compound; symmetry; case; theory; result; observed
Gd6Te2S7; P-31m, #162; -; r2SCAN+D3; "mass per unit volume 6.11 g cm⁻³; energy relative to competing phases 59 meV atom⁻¹"; -
Lu2HgF8; C2/m, #12; -; r2SCAN; "mass per unit volume 8.64 g cm⁻³; cohesive energy of the solid 5.05 eV atom⁻¹"; -
Co2(CN2)3; R-3c, #167; -; r2SCAN; "mass per unit volume 3.71 g cm⁻³; energy relative to competing phases 171 meV atom⁻¹; cohesive energy of the solid 5.39 eV atom⁻¹"; -
LaMgPtIn3; Cmcm, #63; -; r2SCAN; "mass per unit volume 8.14 g cm⁻³; energy relative to competing phases 31 meV atom⁻¹; cohesive energy of the solid 3.76 eV atom⁻¹; D(EF) 0.32 per eV per atom"; -
KNbWO6; P3, #143; -; r2SCAN; "mass per unit volume 4.84 g cm⁻³; energy relative to competing phases 39 meV atom⁻¹; cohesive energy of the solid 6.15 eV atom⁻¹"; -
Sr6MgPdHg2; Immm, #71; -; r2SCAN; "mass per unit volume 4.86 g cm⁻³; energy relative to competing phases 63 meV atom⁻¹; cohesive energy of the solid 2.10 eV atom⁻¹; D(EF) 0.74 per eV per atom"; -
CaTiS2; R-3m, #166; -; PBEsol; "mass per unit volume 3.57 g cm⁻³; D(EF) 0.61 per eV per atom"; -
Cs2InSbBr6; Fm-3m; -; r2SCAN; "mass per unit volume 4.10 g cm⁻³; energy relative to competing phases 91 meV atom⁻¹; cohesive energy of the solid 2.72 eV atom⁻¹"; -
NaSbO3; Fd-3m; -; PBEsol; mass per unit volume 4.70 g cm⁻³; NaSbO3 (brizziite, R-3): density = 4.95 g/cm³ (calculated from X-ray cell)
YBi2O4Cl; P4/mmm, #123; -; r2SCAN; "mass per unit volume 7.52 g cm⁻³; energy relative to competing phases -86 meV atom⁻¹; cohesive energy of the solid 4.90 eV atom⁻¹"; -
Zr3Ir; Pm-3n, #223; -; r2SCAN; "mass per unit volume 9.80 g cm⁻³; energy relative to competing phases 106 meV atom⁻¹; cohesive energy of the solid 6.52 eV atom⁻¹; D(EF) 1.20 per eV per atom"; -
Co2BeSi; Fm-3m, #225; -; r2SCAN; "mass per unit volume 6.85 g cm⁻³; energy relative to competing phases -70 meV atom⁻¹; cohesive energy of the solid 4.98 eV atom⁻¹; D(EF) 0.28 per eV per atom"; -
silver bismuth sulphide; P-3m1, #164; -; r2SCAN+D4; mass per unit volume 7.08 g cm⁻³; AgBiS2 (matildite, P-3m1): density = 6.9 g/cm³ (measured density)
Hg3Te2I2; I213, #199; -; r2SCAN+D3; "mass per unit volume 7.33 g cm⁻³; energy relative to competing phases -44 meV atom⁻¹"; Hg3Te2I2 (monoclinic, C2/c): density = 7.508 g/cm³ (calculated from X-ray cell)
K2PtAs2Se6; P-3, #147; -; r2SCAN+rVV10; "mass per unit volume 5.08 g cm⁻³; energy relative to competing phases 20 meV atom⁻¹; cohesive energy of the solid 3.37 eV atom⁻¹"; -
Li3CrF6; P21/c, #14; -; r2SCAN+rVV10; "mass per unit volume 3.29 g cm⁻³; cohesive energy of the solid 4.57 eV atom⁻¹"; -
thallium(I) orthovanadate; R3m, #160; -; r2SCAN; "mass per unit volume 7.67 g cm⁻³; cohesive energy of the solid 4.46 eV atom⁻¹"; -
CoO2; R-3m; -; r2SCAN+U; mass per unit volume 4.81 g cm⁻³; -
L12 FePd3; Pm-3m; -; r2SCAN; "mass per unit volume 10.83 g cm⁻³; cohesive energy of the solid 4.40 eV atom⁻¹; D(EF) 0.457 per eV per atom"; -
KSiN2H; Cmce; -; r2SCAN+rVV10; "mass per unit volume 2.64 g cm⁻³; energy relative to competing phases 30 meV atom⁻¹; cohesive energy of the solid 4.40 eV atom⁻¹"; -
V3O4; I41md; -; r2SCAN+U; "mass per unit volume 4.77 g cm⁻³; energy relative to competing phases -10 meV atom⁻¹"; -
Ra3FeIrO7; I4mm, #107; -; r2SCAN+U; "mass per unit volume 9.20 g cm⁻³; D(EF) 0.182 per eV per atom"; -
IrSiSb; Pmn21, #31; -; r2SCAN; "mass per unit volume 10.22 g cm⁻³; energy relative to competing phases 189 meV atom⁻¹; cohesive energy of the solid 5.15 eV atom⁻¹; D(EF) 0.14 per eV per atom"; -
La6OsInPb; Immm, #71; -; r2SCAN; "mass per unit volume 7.51 g cm⁻³; energy relative to competing phases 48 meV atom⁻¹; cohesive energy of the solid 4.52 eV atom⁻¹; D(EF) 0.96 per eV per atom"; -
Y2Ti5AlGe2; I4/mmm, #139; -; PBE; "mass per unit volume 5.08 g cm⁻³; energy relative to competing phases 25 meV atom⁻¹; cohesive energy of the solid 5.09 eV atom⁻¹; D(EF) 1.34 per eV per atom"; -
Cs2CaCoO4; Pmn21, #31; -; r2SCAN+U; "mass per unit volume 4.53 g cm⁻³; energy relative to competing phases 79 meV atom⁻¹"; -
W3Re; Pm-3n, #223; -; r2SCAN; "mass per unit volume 19.45 g cm⁻³; energy relative to competing phases 36 meV atom⁻¹; cohesive energy of the solid 7.83 eV atom⁻¹; D(EF) 0.81 per eV per atom"; -
BiMn5Te8; P3m1; -; r2SCAN+rVV10; "mass per unit volume 6.58 g cm⁻³; energy relative to competing phases 35 meV atom⁻¹; cohesive energy of the solid 3.27 eV atom⁻¹"; -
IrTeBr; R-3, #148; spin-unpolarized; r2SCAN+rVV10; "mass per unit volume 8.96 g cm⁻³; cohesive energy of the solid 4.15 eV atom⁻¹"; -
KTeO3; Ima2, #46; -; r2SCAN; "mass per unit volume 4.61 g cm⁻³; cohesive energy of the solid 3.74 eV atom⁻¹"; -
KCuZnTe2; I-4m2, #119; -; r2SCAN; "mass per unit volume 5.15 g cm⁻³; energy relative to competing phases 36 meV atom⁻¹; cohesive energy of the solid 2.78 eV atom⁻¹"; KCuZnTe2 (tetragonal, I4/mmm): density = 5.172 g/cm³ (X-ray density)
Rb3BiF6; I4/m, #87; -; r2SCAN; "mass per unit volume 4.42 g cm⁻³; energy relative to competing phases 29 meV atom⁻¹; cohesive energy of the solid 3.79 eV atom⁻¹"; -